Calculated properties

Si(100)-(2×1):Br with one Br per dimer Si atom, one impact of a neutral 35 eV Ar atom, incident along the normal, aimed at a point 0.1 Å from the highest Si atom, on a line that passes 0.77 Å from Br 2.1 Å above the top and 0.10 Å from Si at the top, slab at 0 K; r²SCAN (remark: not checked against measurements; a longer run might end differently; one trajectory, not a mean); ΔE from the pre-impact slab and free projectile to the relaxed slab and everything that left it, at rest: 2.40 eV